* silicon, Ge–C complex (Ge_Si–C_i), charge +1, spin 1/2, about Cs symmetry, nucleus: Si with 1 C at 1.77 Å and 2 Si at 2.29 Å, 1.77 Å from the atom with the most spin: DD-PBE0 on HSE06 geometries (remark: sensitive to the k-mesh) net spin on the atom (in its Voronoi cell) 0.012 electrons